{"formula": "Ru2CoNi", "sg": "Pmmm", "case": "(110) slab, 8.4 Å thick film", "xc": "SevenNet-l3i5 (machine-learned potential)", "surface energy [J/m2]": 2.07}
{"formula": "PtHg2GaPb2", "sg": "R-3m", "xc": "DFT-PBE", "lattice constant a [Å]": 4.727, "lattice constant c [Å]": 24.52}
{"formula": "Ge2AsP", "sg": "Cm", "xc": "r2SCAN+D3(BJ)", "remark": "doubtful", "mean electron mass [m_e]": 0.13}
{"formula": "pyrite copper disulfide", "case": "(001) slab, 5.7 Å thick film", "xc": "DFT-r2SCAN", "density of states within about 0.2 eV of the Fermi level [states/eV per atom]": 0.829}